First-principles data

When antimony replacing silicon in TiSnSi2O8 in Immm (1 out of 6) is calculated with r2SCAN, the calculated maximum bandgap in the neighbourhood of the Fermi energy is 2.211 eV and the calculated ε(lowest unoccupied) − ε(highest occupied) is 0.000 eV. When Au4N3BrCl2 in C2 is calculated with PBE+D3(BJ) (remark: doubtful: it includes the strain energy of another functional's geometry), the ΔE_mix vs. C2 Au4N3Cl3 and C2 Au4N3Br3 is -8.430 meV atom⁻¹. When a neutral indium-on-scandium antisite in ordered Sc0.5In0.5N in R-3m (28-atom host supercell, chemical potentials taken from the elemental phases) is calculated with PBE, the E_f is 4.48 eV. When the (11-20) facet of ordered KCl0.5Br0.5 in R-3m (9.0 Å thick) is calculated with HSE06@PBE, the calculated E_gap is 5.22 eV. When the (100) facet of ordered Hf0.5Zr0.5O2 in Pmmn (5.4 Å thick) is calculated with PBE0@PBE, the electron affinity (EA) is 1.15 eV. We ran PBE+D3(BJ) on beta-PbO in Pbcm and found that its direction-averaged hole mass m_h (harmonic mean) is 2.219 m₀. We ran PBE on Li4CdP2 in R-3m and found that its V/N is 19.2 Å3/atom. We ran PBEsol on the (001) facet of rock-salt ZrC in Fm-3m (9.3 Å thick) and found that its density of electronic states g(E) within roughly 0.2 eV on either side of the Fermi level is 0.186 states/eV per atom. We ran PBE+D3(BJ) on a sheet of WSTe in P63mc (4 layers) and found that its mean NN distance is 2.521 Å, its thickness d from the bottommost to the topmost atom is 22.75 Å and its avg. interlayer spacing is 6.447 Å. We ran r2SCAN on the (001) facet of cubic V4GaS8 (9.7 Å thick) and found that its largest local magnetic moment (spin contribution) is 1.562 Bohr magnetons. When ordered Zr0.5Ti0.5Si in Pmn21 is calculated with PBEsol, the unit cell dimension a is 3.702 Å, the cell parameter along the b axis is 6.697 Å and the length of lattice vector c is 5.139 Å. When the (11-20) facet of InGaAlAs3 in P3m1 (8.2 Å thick) is calculated with PBEsol+D3 (remark: doubtful: it includes the strain energy of another functional's geometry), the specific surface energy is 0.78 J/m^2. When Nb substituting for Ti (site 1 of 2) in HfZrTi2Se8 in Pmm2 (1 in 4) is calculated with vdW-DF-cx (remark: doubtful: it includes the strain energy of another functional's geometry), the substitution energy is 1.28 eV. We ran MACE-MPA-0 (machine-learned potential) on Pb8SeS3Te4 in R-3m and found that its E_form is -0.48 eV/atom. When hexagonal WSi2 is calculated with PBE, the calculated ε(lowest unoccupied) − ε(highest occupied) is 0.035 eV. When a (001) surface slab of NiCu4 (parent-cubic {311} orientation, thickness of about 11 Å, with replacement of the outermost copper by silver) is calculated with PBE, the density of electronic states g(E) within roughly 0.2 eV on either side of the Fermi level is 0.485 states/eV per atom.